First-principles data

According to MS-PBEl, GaGeP (P3m1, trigonal) (+3% [0001]/[11-20] shear strain) has a calculated bandgap of 0.9 eV.